Computed values

crystal & case & theory & remark & transition-state energy (relative to the separated reactants) [eV] & activation barrier (from the adsorbed state) [eV] & shift of the transition-state energy by the inhibitor (inhibited less uninhibited surface, each at its best site) [eV] \\
\hline
dehydrated amorphous SiO2 with 1.4 free OH groups per nm² and strained, exposed Si atoms & reaction HfCl4 → HfCl3* + Cl* at a full inhibitor layer of butanethiol (bound by BuSH → C4H9S* + H*; 0.7 per nm²), 1.45 nm² supercell & r2SCAN+rVV10 & not checked against measurements; from a constrained structure, not a true saddle; one patch of a glass that a learned potential made; the slab has a lower form & -1.01 & 0.04 & -0.03 \\